First-principles data

When Fe4B3 (space group C2/c) is calculated with r²SCAN, the elastic constant (C44) is 140 GPa, the elastic constant (C55) is 122 GPa, the elastic constant (C66) is 165 GPa, the elastic constant (C15) is 32.3 GPa, the elastic constant (C25) is -1.3 GPa and the elastic constant (C35) is 17.0 GPa.

We ran r²SCAN on La₇Ta₃W₄O₃₀ (space group P1̄) and found that its elastic constant (C24) is -2.7 GPa, its elastic constant (C25) is 4.7 GPa, its elastic constant (C26) is 0.0 GPa, its elastic constant (C34) is -3.8 GPa, its elastic constant (C35) is -4.5 GPa and its elastic constant (C36) is -2.8 GPa.

We ran r2SCAN+U on tetragonal spinel nickel rhodite (remark: elastically unstable) and found that its elastic constant (C11) is 254 GPa, its elastic constant (C12) is 142 GPa, its elastic constant (C13) is 191 GPa, its elastic constant (C33) is 233 GPa, its elastic constant (C44) is 52.9 GPa and its elastic constant (C66) is -4.5 GPa.

We ran r²SCAN on BaUO2(PO4)F (space group P21/c) and found that its elastic constant (C46) is 6.4 GPa.